DFT results

Task: estimate the B2GP-PLYP-D3(BJ)//ωB97X-D3(BJ) result for the reaction SnH₂(OH)(g) → SnH(OH)(g) + H(g) (remark: not checked against measurements).
Answer: bond dissociation energy at 0 K 1.39 eV

Task: estimate the CCSD(T)//ωB97X-D3(BJ) result for the reaction OsCl₃(g) → OsCl₂(g) + Cl(g) (remark: not checked against measurements).
Answer: bond dissociation energy at 0 K 2.97 eV

Q: What does CCSD(T)//ωB97X-D3(BJ) give for the reaction YCl₂(g) → YCl(g) + Cl(g) (remark: not checked against measurements)?
A: The bond dissociation energy at 0 K is 4.79 eV.

Task: estimate the B2GP-PLYP-D3(BJ)//ωB97X-D3(BJ) result for the reaction RuF₃(OH)(g) → RuF₂(OH)(g) + F(g) (remark: not checked against measurements; a ground state's spin is unsure).
Answer: bond dissociation energy at 0 K 3.47 eV

Q: What does ωB97M-V//ωB97X-D3(BJ) give for the gas-phase dissociation Hdmpd → CH3CCHC(CH2)CH3 + CH3 (parent molecule: 2,4-dimethyl-1,3-pentadiene) (remark: not checked against measurements)?
A: The bond dissociation energy at 0 K is 4.10 eV.

Task: estimate the r2SCAN-D4//ωB97X-D3(BJ) result for the gas-phase dissociation Mo(O)Me → MoMe + O (remark: not checked against measurements).
Answer: bond dissociation energy at 0 K 6.09 eV

Q: What does r2SCAN-D4//ωB97X-D3(BJ) give for cleavage of the Co(CO)(NO)(NH₃)–CO bond in gas-phase Co(CO)₂(NO)(NH₃) (remark: not checked against measurements)?
A: The bond dissociation energy at 0 K is 1.67 eV.

Q: What does CCSD(T)//ωB97X-D3(BJ) give for cleavage of the Ru(CO)₂–C₂H₄ bond in gas-phase Ru(C₂H₄)(CO)₂ (remark: not checked against measurements)?
A: The bond dissociation energy at 0 K is 1.53 eV.

Task: estimate the r2SCAN-D4//ωB97X-D3(BJ) result for the gas-phase dissociation ZrCl3(OtBu) → ZrCl2(OtBu) + Cl (remark: not checked against measurements).
Answer: bond dissociation energy at 0 K 5.05 eV

Q: What does ωB97M-V//ωB97X-D3(BJ) give for the gas-phase dissociation MoOCl(OtBu) → MoCl(OtBu) + O (remark: not checked against measurements)?
A: The bond dissociation energy at 0 K is 6.63 eV.

Q: What does B2GP-PLYP-D3(BJ)//ωB97X-D3(BJ) give for the gas-phase dissociation BH(NEtMe) → BH + NEtMe (remark: not checked against measurements)?
A: The bond dissociation energy at 0 K is 4.71 eV.

Task: estimate the PBE0-D3(BJ)//ωB97X-D3(BJ) result for the gas-phase dissociation Si(O)MeF → Si(O)Me + F (remark: not checked against measurements).
Answer: bond dissociation energy at 0 K 6.21 eV

Task: estimate the CCSD(T)//ωB97X-D3(BJ) result for the reaction IrOBr(g) → IrO(g) + Br(g) (remark: not checked against measurements; some of this molecule's thresholds have a large triples correction; spin-contaminated; a ground state's spin is unsure).
Answer: bond dissociation energy at 0 K 3.70 eV

Q: What does r2SCAN-D4//ωB97X-D3(BJ) give for cleavage of the Bi(NH₂)–NH₂ bond in gas-phase Bi(NH₂)₂ (remark: not checked against measurements)?
A: The bond dissociation energy at 0 K is 1.86 eV.

Task: estimate the r2SCAN-D4//ωB97X-D3(BJ) result for the reaction TeH(NCO)(g) → Te(NCO)(g) + H(g) (remark: not checked against measurements).
Answer: bond dissociation energy at 0 K 2.52 eV

Task: estimate the ωB97M-V//ωB97X-D3(BJ) result for the reaction SbH₃(g) → SbH₂(g) + H(g) (remark: not checked against measurements).
Answer: bond dissociation energy at 0 K 2.77 eV